{"compound": "Cd2SSe", "space_group": "P3m1, no. 156", "system": "(11-20) face, 8.4 Å film", "method": "rVV10", "electron affinity [eV]": 4.45}
{"compound": "Si3CGe2", "space_group": "Cm, no. 8", "method": "DFT (PBEsol)", "lattice constant a [Å]": 6.296, "lattice constant b [Å]": 10.94, "lattice constant c [Å]": 3.599}